rhombohedral Al7P3As2Sb2 in R3m, no. 160 / AK13 / hole mass (harmonic mean over directions) 0.371 m_e
triclinic CsGeTeS2 in P1, no. 1 / r²SCAN (remark: doubtful) / hole mass (harmonic mean over directions) 0.713 m_e
monoclinic Sn2ZnO2Cl2 in C2/m, no. 12 / rVV10 / hole mass (harmonic mean over directions) 1.060 m_e
monoclinic InAl3P2Sb2 in C2, no. 5 / r2SCAN+SOC / hole mass (harmonic mean over directions) 0.253 m_e
monoclinic BaOCl in C2/m, no. 12 / rev-vdW-DF2 / hole mass (harmonic mean over directions) 5.588 m_e
Ba2La2O2SeS2 in C2/m / r2SCAN+D3(BJ)-ATM (remark: doubtful) / hole mass (harmonic mean over directions) 1.013 m_e
MgZn3Ge4O12 in C2 / r²SCAN (remark: doubtful) / hole mass (harmonic mean over directions) 2.047 m_e
trigonal Sn3S2Se4 in P3m1, no. 156 / optB88-vdW / hole mass (harmonic mean over directions) 0.597 m_e
SrSiF in R-3m / mBJ / hole mass (harmonic mean over directions) 2.143 m_e
orthorhombic Cd2Hg2SSeTe2 in Cmm2, no. 35 / TASK / hole mass (harmonic mean over directions) 0.179 m_e
cubic Ba6GeO8 in Fm-3m, no. 225 / r²SCAN / hole mass (harmonic mean over directions) 1.151 m_e
Cd2HgSTe2 in Imm2 / r²SCAN / hole mass (harmonic mean over directions) 0.152 m_e
orthorhombic Cs2TaNbO6 in Imm2, no. 44 / GGA-PBEsol (remark: doubtful: it relaxed to a cell whose proportions differ from the given one's by over 8%) / hole mass (harmonic mean over directions) 2.305 m_e
half-Heusler ZrPdGe / GGA-PBEsol / hole mass (harmonic mean over directions) 0.522 m_e / shear modulus (Hill average) 59.08 GPa / Young's modulus (Hill average) 156.0 GPa / elastic constant C11 200.0 GPa / elastic constant C12 117.1 GPa
monoclinic BiAlS3 in P21/m, no. 11 / r2SCAN-L / hole mass (harmonic mean over directions) 0.558 m_e
tetragonal NaLiSe in P4/nmm, no. 129 / DFT-LDA (remark: doubtful) / hole mass (harmonic mean over directions) 0.546 m_e